Crystal	Space group	Functional	Remark	Heat of formation [eV atom⁻¹]
Zr3Ti3GeSi2	P-62m	r2SCAN meta-GGA	-	-0.83
MgGe2O5	Pbam	r2SCAN meta-GGA	-	-2.13
orthorhombic WP	-	DFT (PBEsol)	-	-0.47
Lu4PdAuCu2	Pm	vdW-DF-cx	doubtful: it includes the strain energy of another functional's geometry	-0.57